DFT results

Crystal & Case & Method & Remark & Result \\
\hline
rutile GeO2 (P42/mnm) with Ta on 6.25% of the Ge sites (2.2×10²¹ cm⁻³) & periodic array of neutral dopants, at the undoped r2SCAN lattice, no spin-orbit coupling & HSE06 on r2SCAN geometries & not checked against measurements & calculated mean energy of the majority-spin impurity band in the gap (above the valence band edge) 3.48 eV; calculated bottom of the majority-spin impurity band in the gap (above the valence band edge) 3.34 eV; calculated top of the majority-spin impurity band in the gap (above the valence band edge) 3.55 eV; filling of the majority-spin impurity band in the gap 100 %; share on Ta of the majority-spin impurity band in the gap 77 %; share on Ta's neighbors of the majority-spin impurity band in the gap 4 % \\
hexagonal 2H-MoS₂ (P63/mmc) with Mo sites 4.17% occupied by Sn (7.7×10²⁰ dopants/cm³) & bulk, supercell with neutral dopants, fixed undoped r2SCAN+rVV10 lattice, Wyckoff site symmetry mm2, spin-orbit coupling omitted & TASK on r2SCAN+rVV10 geometries & not checked against measurements; another form is close in energy, and other methods may prefer it; its carriers are neither clearly free nor bound; the valence band edge is ill-defined & calculated mean energy of the majority-spin impurity band in the gap (above the valence band edge) 1.03 eV; calculated bottom of the majority-spin impurity band in the gap (above the valence band edge) 0.80 eV; calculated top of the majority-spin impurity band in the gap (above the valence band edge) 1.12 eV; filling of the majority-spin impurity band in the gap 0.0 %; share on Sn of the majority-spin impurity band in the gap 0.0 %; share on Sn's neighbors of the majority-spin impurity band in the gap 4 % \\